First-principles data

ωB97M-V/SMD//B3LYP-D4 predicts that Si–N bond cleavage by aqueous OH⁻ in the silicon nitride cluster model Si(NHSiH3)F2-NHSiH3 (3 additional explicit water molecules, 1 M etchant, associative mechanism) (remark: this method missed its lab check) has a Gibbs free energy of the reactant complex relative to the separated reactants at 25 °C of 29.4 kJ/mol, a Gibbs free energy of the first transition state (Si-O bond formation and H transfer) relative to the separated reactants at 25 °C of 42.4 kJ/mol, a ΔG for forming the first intermediate, an adduct, from the separate reactants at 25 °C of -50.0 kJ/mol, a ΔG‡(TS2, H transfer) measured from the separated reactants at 25 °C of 5.0 kJ/mol, a relative free energy at 25 °C of the adduct formed as the second intermediate, with the sum of the isolated reactants set to zero of 1.5 kJ/mol and a ΔG of the product complex vs. separated reactants (25 °C) of -73.0 kJ/mol.

PBEsol on r2SCAN geometries gives Co replacing Ni in orthorhombic NiSi (nickel monosilicide) (Pnma, #62) (chemical potentials bounded by the elemental phases or spontaneous vacancy formation, competing compounds not considered) (remark: not checked against measurements) an E_sol(Co), Ni-rich, μ_Co = E_bulk(Co) of -0.21 eV and an E_sol(Co), Si-rich, μ_Co = E_bulk(Co) of -1.40 eV.

PBEsol on HSE06 geometries predicts that Al on N's site in wurtzite AlN (P63mc) (charge 0, spin 1, about C3v symmetry, nucleus: N with 4 Al at 1.87 to 1.92 Å, 3.17 Å from the atom with the most spin, mean of 6 alike) (remark: the sign means little, as η is near 1) has an e²Qq/h (¹⁴N) of 0.33 MHz.

r2SCAN+rVV10 predicts that the reaction Zr* + 4 F* + 4 C2H6(g) → Zr vacancy + Zr(C2H5)4(g) + 4 HF(g) at a top Zr atom (originally bonded to already come out onto the surface, 6.4 Å from its site, and has 6 F) on F-covered monoclinic ZrO2(-111), 18.0 F atoms/nm² (for a reconstructed variant of the surface, lateral cell area 1.33 nm²) (remark: this method missed its lab check on which materials etch; the surface has many rebuilt forms, and lower ones may exist; the surface is metastable, as it has a lower form) has an energy of the overall reaction per atom removed of 12.82 eV.

ωB97M-V/SMD//B3LYP-D4 with 12 explicit outer waters predicts that the aqueous half-reaction [MoCl3(OH)(H2O)2] + H⁺ + e⁻ ⇌ [MoCl3(H2O)3] (remark: the method's mean absolute error on like measurements is 0.19 V) has a standard potential E° vs. SHE of 0.53 V.

LAK with a full core hole on r2SCAN geometries predicts that an O atom (of a hydroxyl; neighbours In at 2.18 Å (which has 5 O), In at 2.20 Å (6 O); H at 0.970 Å; 0.97 Å from the defect) at interstitial H (charge +1; as a hydroxyl; nearest metals In at 2.6 Å, In at 2.6 Å, Ga at 2.8 Å, Zn at 3.4 Å and In at 3.5 Å) in low-density a-InGaZnO4 model with ρ = 4.75 g·cm⁻³ (1 eV broadening, energies calibrated against the measured ZnO peak) (remark: not checked against measurements; a learned potential made the glass) has a peak absorption cross section at the oxygen K edge (1st peak out of 2) of 1.64 Mb and an O K-edge XAS peak cross-section (peak 2 of 2) of 0.86 Mb.

rev-vdW-DF2//r2SCAN+rVV10 gives tetrakis(dimethylamido)hafnium adsorbed on a full inhibitor layer of butanoic acid (bound by nPrCOOH + OH* → C4H7O2* + H2O; 3.4 per nm²), less one molecule per cell, on a-SiO2 with an OH site density of 4.1 sites/nm² (1.45 nm² surface unit cell) (remark: not checked against measurements; one patch of a glass that a learned potential made; the slab has a lower form) a molecular E_ads, negative for exothermic adsorption of -0.82 eV.

r2SCAN+rVV10 predicts that an α-In2Se3 monolayer (under -2% biaxial strain, relaxed from a polar initial structure, fourfold-coordinated metal at the bottom and sixfold-coordinated metal on top) (remark: not checked against measurements; another form is lower than the polar one) has a VBM energy at 0.22 of the Γ→M path referenced to the vacuum level above of -6.570 eV and a CBM at Γ vs. vacuum (top surface) of -5.326 eV.

r2SCAN with semicore states predicts that a Zn atom (bonded to 5 O at 1.95 to 2.39 Å) in amorphous indium zinc oxide with an atomic In:Zn ratio of 1:3 (undefected host, quenched structure no. 1) (remark: such values missed their lab check; a learned potential made the glass) has a zinc-67 quadrupolar coupling C_Q of -15.8 MHz.

HISS predicts that a Ge dangling bond back-bonded to three Ge atoms near the HfO2/Ge(001) interface (in the germanium layer, 0.6 Å away from interface 2 with HfO2, bottom (001) face) (remark: one site in one model; the same calculation in HSE06 failed its lab check on Si and SiC) has an effective correlation energy U_eff at charge state 0 of 0.41 eV.

ωB97M-V//ωB97X-D3(BJ) gives loss of H2O from gas-phase BH3(OH2)⁺ to form BH3⁺ (remark: not checked against measurements) a dissociation energy at 0 K of 2.89 eV.

HISS predicts that O-site Cl in amorphous In-Zn mixed oxide ([In]:[Zn] = 1:1) (at an O site originally bonded to Zn at 1.96 Å, In at 2.09 Å, In at 2.14 Å, Zn at 2.22 Å, Fermi level at the conduction band minimum, against ½Cl2 and ½O2) (remark: a learned potential made the glass; not checked against measurements; one site in one model) has a formation energy of the defect in the +1 charge state of 1.32 eV.

optB88-vdW//rev-vdW-DF2 predicts that H adatom on Ru(0001) already carrying 9.8 F atoms/nm² (1.02 nm² surface supercell) (remark: the same calculation in rev-vdW-DF2 missed its lab check on clean surfaces) has a ΔEf (vs. H2(g)) of -0.36 eV and a ΔΔE_ads vs. clean surface (positive = weaker binding) of 0.20 eV.

harmonic transition-state theory on optB88-vdW//rev-vdW-DF2 gives the detachment of one carbon atom from a C4* star to form CCC* and C* on Al3Ta(110) with Al termination (star-C4: three bare carbon atoms around a fourth) (remark: the same calculation in rev-vdW-DF2 missed its lab check on barriers) a log10 of the rate constant of the forward reaction in s⁻¹ at 200 °C of 2.3, a log10 of the rate constant of the forward reaction in s⁻¹ at 300 °C of 4.2, a log10 of the rate constant of the forward reaction in s⁻¹ at 400 °C of 5.6 and a log10 of the backward rate constant in site⁻¹ s⁻¹ at 300 °C and unit coverages of -0.6.

RPBE ΔSCF on r2SCAN+rVV10 geometries predicts that a surface Ti atom (bonded to 7 Si, and to N of the adsorbate; 0.1 Å below the adsorbate-free surface's top heavy atom) beside intact adsorbed N2 on clean C54-TiSi2(001) (adsorbed at an areal density of 0.64/nm²) (remark: its lab check passed, but had no case like this; the thin slab distorts; the surface is metastable, as it has a lower form; a bond of the surface opens) has a XPS chemical shift of Ti 2p3/2 from the substrate component of 0.35 eV.

LAK gives hexagonal BaMo3Se3 (P6_3/m, #176) (r2SCAN-relaxed structure) a product of bulk resistivity and electron mean free path for current along a, with constant mean free path of 691 ×10⁻¹⁶ Ω m², a ρ₀λ product along c (constant mean free path approximation) of 15.2 ×10⁻¹⁶ Ω m² and a ratio λ/⟨σ⟩ of mean free path to direction-averaged conductivity (constant λ) of 43.6 ×10⁻¹⁶ Ω m².

PBEsol on r2SCAN+rVV10 geometries predicts that a short-circuited Au(111)/wurtzite Al0.67Sc0.33N(0001)/Au(111) capacitor (MFM stack with abrupt interfaces, single-domain FE of 8 cation layers, lower-fraction cation in ordered zigzag chains, FCC gold strained to the FE lattice) (remark: the same calculation in r2SCAN+rVV10 missed its lab check; an electrode reconstructed; includes any change in the interface's bonding) has a ferroelectric modulation of the electron barrier height (polarisation away from minus towards the electrode) of 0.62 eV.

transition-state theory on rev-vdW-DF2//r2SCAN+rVV10 gives bis(ethylbenzene)molybdenum adsorbed on a full inhibitor layer of ethanol (bound by EtOH → C2H5O* + ½ H2; 6.7 per nm²) on bare TiN(100) (1.78 nm² cell, gas at 10 Pa) (remark: not checked against measurements; its electronic state is in doubt; with estimated vibrations) a log₁₀ of the equilibrium fractional surface coverage of the undissociated molecule at 250 °C, reactions excluded of -9.6.

transition-state theory on optB88-vdW//r2SCAN+rVV10 gives the reaction [CH2O]* + Mo(NtBu)2(NMe2)2 → NMe2* + [CH2O]Mo(NtBu)2(NMe2)* (Mo(NtBu)2(NMe2)2 = bis(tert-butylimido)bis(dimethylamido)molybdenum) at a full inhibitor layer of trimethoxy(propyl)silane (bound by Si(nPr)(OMe)3 → SiC5H13O2* + CH2O* + ½ H2; 2.0 per nm²) on bare W(110) (1.48 nm² cell, gas at 10 Pa) (remark: not checked against measurements; an unconfirmed saddle; the product can fall back, so it assumes a further step that takes 1 s; with estimated vibrations) a log10 of the net rate per site in s⁻¹ at 150 °C, ignoring competing reactions of -29.3, a log10 of the net rate per site in s⁻¹ at 250 °C, ignoring competing reactions of -27.5 and a log10 of the net rate per site in s⁻¹ at 350 °C, ignoring competing reactions of -26.2.

r2SCAN-D4/SMD//B3LYP-D4 predicts that the Si–C cleavage reaction of Si(CH2SiH3)2F-CH2SiH3 (a cluster modeling SiC or SiCO) with HF in water (3 additional explicit water molecules, 1 M etchant, associative mechanism) (remark: this method missed its lab check; in ωB97M-V/SMD it lies below a neighboring minimum, so is no barrier from that side) has a ΔG(separated reactants → TS1) for Si-F formation with 2 H transfers at 25 °C of 52.3 kJ/mol.

HSE06 on r2SCAN geometries (VASP) gives Sb occupying the Si lattice site at a (4,4)-type quadruple Shockley fault lying in the (0001) plane of hexagonal SiC (silicon carbide) (P6_3mc, #186) (4H polytype, Zhdanov notation read towards the Si face, charge state +1) (remark: not checked against measurements; uncertain by about 0.01 eV from the potential step across the fault) a segregation energy (on the site nearest the fault plane, negative if bound, from the bulk's hexagonal site, from the side of the polar fault on which the guest's energy is lower) of 0.130 eV and a segregation energy (on the lowest site near the fault, negative if bound, from the bulk's hexagonal site, from the side of the polar fault on which the guest's energy is lower) of 0.118 eV.

rev-vdW-DF2 predicts that Cl in place of one Rh atom 1.2 Å below the Rh(110) surface (Cl relaxes off the site) has a Cl height above the topmost atoms of the clean surface of 1.02 Å, a Cl displacement from the ideal lattice site of 2.22 Å, a minimum Cl–Rh interatomic distance of 2.52 Å, a Bader net atomic charge Q(Cl) of -0.43 e and a Δr_max (host atoms) of 0.05 Å.

detailed balance with unit sticking on RPBE//rev-vdW-DF2 gives CH3 adsorbed on the Pt(111) surface (remark: the same calculation in rev-vdW-DF2 missed its lab check on binding energies) a lg(k_des/s⁻¹) at T = 200 °C of -1.6, a lg(k_des/s⁻¹) at T = 300 °C of 1.4 and a lg(k_des/s⁻¹) at T = 400 °C of 3.5.

PBEsol ΔSCF on r2SCAN+rVV10 geometries gives a surface Mo atom (bonded to H and 10 Mo; level with the adsorbate-free surface's top heavy atom; one of 2 alike) beside the adsorbed product of the step NH3 → NH2* + H* (NH3 dissociates at a bond to H) on adsorbate-free Mo(110) (adsorbed at an areal density of 0.89/nm²) (remark: the product may have lower forms) a binding energy of the Mo 3d5/2 photoemission line (zero at the Fermi level, calibrated using one measured line) of 227.71 eV and a XPS chemical shift of Mo 3d5/2 from the substrate component of -0.18 eV.